Simulation summary

compound; space group; theory; result
monoclinic Cd1 Cu2 Ge1 S2 Te2; #5; MACE-MPA-0 (machine-learned potential); "arithmetic mean of the Voigt and Reuss shear moduli 18.03 GPa; E_VRH 48.15 GPa; ν (Hill average) 0.335; longitudinal acoustic velocity (polycrystalline average) 3.709 km/s; polycrystalline shear wave velocity 1.847 km/s; Debye temperature from elastic constants 211.6 K"
rhombohedral As2 In5 P2 Sb1; #160; GGA-PBEsol; "arithmetic mean of the Voigt and Reuss shear moduli 25.63 GPa; E_VRH 66.67 GPa; elastic stiffness coefficient c11 94.27 GPa; elastic stiffness coefficient c12 39.36 GPa; elastic stiffness coefficient c13 32.51 GPa; elastic stiffness coefficient c33 104.3 GPa"